Calculated properties

compound, space group, theory, electric field gradient V_zz at Sr [×10²¹ V/m²], Sr-site field-gradient asymmetry parameter, size of the Sr NMR quadrupolar coupling C_Q [MHz], Sr NQR frequency ν_NQR (highest line) [MHz]
SrSb₃Se₆, P2₁/m, r²SCAN+rVV10, -2.93, 0.09, 21.6, 3.59